* the gas-phase dissociative electron attachment e⁻ + HfCp2(OMe)2 → HfCp2(OMe) + OCH3⁻: ωB97M-V//ωB97X-D3(BJ) (remark: not checked against measurements) thermodynamic threshold (T = 0 K) 2.85 eV
* 4H-silicon carbide, Ti at an interstitial site (Tiᵢ), 4H polytype, charge +1, spin 3/2, about C3v symmetry, nucleus: Ti with 6 C at 2.12 to 2.34 Å and 6 Si at 2.22 to 2.47 Å, part of the defect and with the most spin: DFT-HSE06 (remark: transition-metal guests' couplings missed their lab check; much of the isotropic part may be the PAW potential's error; the orbital term is left out, and may be large) smallest-magnitude principal value of the ⁴⁷Ti hyperfine tensor 18.1 MHz, ⁴⁷Ti hyperfine matrix eigenvalue with the second-largest absolute value 18.7 MHz, largest-magnitude principal value of the ⁴⁷Ti hyperfine tensor 18.7 MHz, core correction A_1c to the isotropic ⁴⁷Ti HFCC 27.7 MHz
* elementary step BCl₃* + * → BCl₂* + Cl* on Rh(211): harmonic transition-state theory on optB88-vdW//rev-vdW-DF2 (remark: the same calculation in rev-vdW-DF2 missed its lab check on barriers) log10(k_f/s⁻¹) at 200 °C 12.1, log10(k_f/s⁻¹) at 300 °C 12.2, log10(k_f/s⁻¹) at 400 °C 12.3, log10 k_b (s⁻¹ per site, unit coverages) at 300 °C 3.9, log10 of the reaction probability per gas-surface collision at 300 °C 0.0
* single V atom on free-standing monolayer 1H-MoS₂ with one S of the top layer substituted by O: RPBE on r²SCAN+rVV10 geometries (remark: not checked against measurements; assumes that the spin changes freely) penetration barrier from above, relative to the landing site 2.45 eV, activation energy for passing through the sheet from below, starting from the landing site 2.34 eV
* IGZO (InGaZnO₄) (P2/m, No. 10), substitutional P impurity at the O site (P_O), Ga and Zn ordered in rows, charge +2, spin 1/2, on the O site with 2 Ga and 2 Zn at a mean 2.03 Å, about C1 symmetry, nucleus: O with 2 Ga at 1.94 to 1.96 Å and 2 Zn at 1.99 to 2.07 Å, 3.26 Å from the atom with the most spin: PBEsol on HSE06 geometries (remark: this charge is never the stable one) ¹⁷O isotropic hyperfine coupling constant -20.2 MHz, anisotropic ¹⁷O hyperfine coupling constant b (A∥ = a + 2b) -8.39 MHz, eQV_zz/h at the ¹⁷O nucleus 3.03 MHz, site spin magnetisation (Voronoi-cell integration) 0.054 electrons
* Ar + Zn system (two neutral atoms in free space), lowest-energy electronic solution found: scalar-relativistic r²SCAN energy of the highest occupied orbital at an internuclear distance of 0.5 Å -3.12 eV, energy of the highest occupied orbital at an internuclear distance of 0.6 Å -2.66 eV, energy of the highest occupied orbital at an internuclear distance of 0.7 Å -3.24 eV, energy of the highest occupied orbital at an internuclear distance of 0.8 Å -3.80 eV, energy of the highest occupied orbital at an internuclear distance of 0.9 Å -3.99 eV, energy of the highest occupied orbital at an internuclear distance of 1 Å -4.02 eV
* AlN (wurtzite, P6_3mc), (0001)-oriented film, ε = -1% (biaxial), monodomain: r²SCAN+rVV10 frozen-ion piezoelectric stress coefficient e33 -0.48 C m⁻², e33^int 1.82 C m⁻², clamped-ion C33 495 GPa
* F⁻-induced Ge-Ge bond breaking in GeH(OH)₂-GeH₃ (a germanium cluster model) in water, plus 3 explicit H2O, etchant conc. 1 M, proceeding associatively: LC-ωPBE-D3(BJ)/SMD//B3LYP-D4 (remark: this method missed its lab check; ωB97M-V's barriers for Ge and SiGe are far above those from measured etch rates) Gibbs energy of activation at 25 °C taken as the largest increase from the reactants or any preceding minimum 135.3 kJ/mol, lg(k/s⁻¹) per bond from Eyring theory at 25 °C and c(etchant) = 1 mol/L -10.9
* isolated Al atom on suspended defect-free single-layer 2H-MoS₂, strained 4% biaxially in tension, at its final position after adsorption: r²SCAN+rVV10 atoms-in-molecules (AIM) charge on Al 1.02 e, closest Al–S distance 2.58 Å, closest Al–Mo distance 3.22 Å
* an extra Ga atom in amorphous Si2N2O, mean over cells' lowest sites: r²SCAN+rVV10 on r²SCAN geometries (remark: not checked against measurements; a learned potential made the glass; the guest binds to a flaw of the glass in some cells; an electronic state is unsure) donor level (0/+) above E_v 2.16 eV
* pristine β-Si₃N₄(0001), etch step *NH + HBr(g) → Br (on 1 Si) + *NH-H (HBr splitting its H-Br bond; once the site has reacted with 1 HBr), supercell cross-section 1.50 nm²: r²SCAN+rVV10 (remark: the surface is metastable, as it has a lower form) energy of the highest occupied state of the initial slab, referenced to vacuum -6.16 eV, vacuum-referenced lowest unoccupied eigenvalue of the slab prior to the step -3.37 eV, Δμ_⊥ per cell (initial surface → TS, outward positive) 0.32 e Å
* exchange reaction HF + [BF₂(OH)₂]⁻ ⇌ H₂O + [BF₃(OH)]⁻ in aq. solution: r²SCAN-D4/SMD//B3LYP-D4 with no outer waters (remark: not checked against measurements, and ωB97M-V/SMD's mean absolute error on binding constants is 8.1 log units) decimal logarithm of the equilibrium constant K at 25 °C 9.1
* the third transition state in the aqueous cleavage of the Si-O bond of Si(OSiH3)2F-OSiH3 (a cluster model of SiO2) by two HF, 3 further explicit waters, etchant at 1 mol/L, its parts already together, associative path; at this point: Si-O breaks: ωB97M-V/SMD//B3LYP-D4 Wiberg bond index of the Si–O bond to the leaving group 0.24, IAO atomic charge at the Si centre 1.99 e, leaving O atom charge (IAO) -0.86 e
* single Zr adatom on suspended graphene with a tetravacancy made by removing one C atom and its three neighbours, each of its 6 edge atoms terminated by one H, at the energy maximum along the penetration reaction coordinate: r²SCAN+rVV10 out-of-plane distance from the centre plane of the sheet 0.00 Å, atoms-in-molecules (AIM) charge on Zr 1.44 e, site-projected moment of Zr (Hirshfeld scheme) 0.14 μB, total spin magnetic moment 0 μB, closest Zr–H distance 2.12 Å, closest Zr–C distance 2.20 Å
* Pca2_1 ZrO₂:(Y,Sc) with 3.12% Y and 3.12% Sc on the cation sublattice and 1.56% charge-compensating V_O on the O sublattice, 0 GPa, one Zr₃₀YScO₆₃ quasirandom supercell, lowest of the unconstrained ferroelectric switching paths found, 32 formula units: DFT-PBEsol (remark: not checked against measurements) polarization reversal barrier 27.3 meV per formula unit
* MoO₂Cl₂ on the (110) surface of molybdenum precovered with 10.7 NH species per nm², cell cross-section 1.12 nm^2: rev-vdW-DF2 (remark: this method missed its lab check on clean surfaces; the layer rearranges into a higher form than its reference, and a lower one may exist) E_ads (negative if bound) -2.73 eV
* Si(100)-(2×1):H with one H per dimer atom, reaction Ge2H6 → GeH2(GeH3)* + H* (opening one of the surface's Si-Si bonds), A = 1.18 nm², P = 10 Pa: transition-state theory on rev-vdW-DF2//r²SCAN+rVV10 (remark: this method missed its lab check on sticking probabilities) common logarithm of the net per-site reaction rate in s⁻¹ at 150 °C, competition from other reactions ignored -20.1, common logarithm of the net per-site reaction rate in s⁻¹ at 250 °C, competition from other reactions ignored -16.1, common logarithm of the net per-site reaction rate in s⁻¹ at 350 °C, competition from other reactions ignored -13.4, common logarithm of the net per-site reaction rate in s⁻¹ at 450 °C, competition from other reactions ignored -11.3
* bare Ge(001)-2×1 surface, reaction SiH4(g) → SiH3* + H* (dissociative adsorption) at the two atoms of one dimer (bare Ge and bare Ge), periodic surface cell, 2.56 nm²: transition-state theory on HSE06-D3(BJ)//r²SCAN+rVV10 (remark: r2SCAN+rVV10 missed its lab check on barriers) log10 r (r in s⁻¹ per free site), from the gas phase at 1 Torr and 300 °C 1.1, log10 r (r in s⁻¹ per free site), from the gas phase at 1 Torr and 400 °C 1.4, log10 r (r in s⁻¹ per free site), from the gas phase at 1 Torr and 500 °C 1.7, log k (base 10, s⁻¹) referenced to the adsorbed state, T = 300 °C 6.6, log k (base 10, s⁻¹) referenced to the adsorbed state, T = 400 °C 7.4, log k (base 10, s⁻¹) referenced to the adsorbed state, T = 500 °C 8.0
* wurtzite ZnO (P63mc), F on O's site next to a vacancy of Zn, charge +1, spin 1, about Cs symmetry, nucleus: O with 4 Zn at 1.95 to 1.98 Å, 3.02 Å from the atom with the most spin, mean of 2 alike: PBEsol on HSE06 geometries ¹⁷O isotropic hyperfine coupling constant -0.62 MHz, anisotropic ¹⁷O hyperfine coupling constant b (A∥ = a + 2b) -3.38 MHz, eQV_zz/h at the ¹⁷O nucleus -0.53 MHz, site spin magnetisation (Voronoi-cell integration) 0.045 electrons
* elementary step AlH₂F* → AlH₂* + F* at the Al/Ir-terminated (110) surface of IrAl: r²SCAN+rVV10//rev-vdW-DF2 (remark: the same calculation in rev-vdW-DF2 missed its lab check; the saddle has no imaginary mode on a rigid slab) transition-state level on the energy profile, with the gas-phase reactant as zero -2.49 eV
* zinc-blende indium phosphide, P vacancy defect (Vac_P), spin-1/2 center with net charge 0 and nearly D_2d geometry: r²SCAN on HSE06 geometries (remark: this charge is never the stable one; a mean over unlike nuclei or directions) integrated spin density summed over all In sites 0.58 electrons, integrated spin density summed over all P sites 0.42 electrons
* an antiparallel bilayer of HfSe2 sliding from AbC AcB to AbC BaC stacking, under a vertical pressure of 4 GPa, sites lettered from the bottom, anions in capitals: rev-vdW-DF2 (remark: not checked against measurements; sensitive to the choice of valence shells) sliding energy barrier 37.09 meV per unit cell, interlayer sliding barrier per unit area 3.071 meV/Å², ideal interlayer shear strength 713 MPa
* gaseous [Y(OMe)3]2: PBE0-D3(BJ) shortest center-to-ligand Y-O distance 2.022 Å, upper end of the range of central Y to ligand O distances 2.237 Å, intrinsic atomic orbital (IAO) charge of the central Y atom 1.39 e, Bader partial charge on the Y centre 2.24 e, separation of the two central atoms 3.501 Å
* pristine RuAl(110), surface Ru atom (bonded to 6 Al and 4 Ru, and to F of the adsorbate; 0.1 Å above the adsorbate-free surface's top heavy atom; one of 3 alike) beside reacted WF6 (split into F4W (on Al and Ru) and 2 × F (on Al and Ru)), surface coverage 1.00 nm⁻²: r²SCAN ΔSCF on r²SCAN+rVV10 geometries (remark: its lab check passed, but had no case like this; other products may be lower) Ru 3d5/2 binding energy shift relative to the substrate peak -0.04 eV, Ru 3d5/2 XPS shift due to initial-state effects, measured from the substrate's own peak 0.07 eV, Ru 3d5/2 final-state shift vs. the substrate line -0.11 eV